Calculated properties

We ran r2SCAN on ErBi2O4I in P4/mmm, No. 123 and found that its nearest-neighbour Bi–O distance is 2.23 Å, its nearest-neighbour Er–O distance is 2.37 Å and its nearest-neighbour Bi–I distance is 3.64 Å.
When SrPtAs in I41md, No. 109 is calculated with r2SCAN, the hyperbolic spectral bandwidth Δ(ħω) is 0.00 eV and the average interband dielectric loss factor ε″ over the 800–2500 nm band is 15.
We ran r2SCAN on Zr5Rh4Zn in P4/mmm and found that its shear elastic modulus is 39.3 GPa, its tensile modulus is 109 GPa, its Poisson coefficient is 0.39, its calculated density is 8.71 g/cm3, its modulus of hydrostatic compression is 159 GPa and its universal elastic anisotropy (AU) is 0.18.
We ran r2SCAN+rVV10 on NiGaTe in R-3m and found that its worst-axis resistivity scaling figure of merit ρ0 × λ is 27.9 ×10⁻¹⁶ Ω m².